First-principles data

[rev-vdW-DF2] the reaction PF2O* → PFO* + F* on Ir(111): TS P···F distance (bond cleavage) = 2.41 Å, rigid-slab imaginary frequency at the first-order saddle point, given as a positive number = 221 cm⁻¹, net QTAIM charge on the adsorbate in the transition state = -0.54 e, zero-point energy contribution to the forward activation barrier = -0.05 eV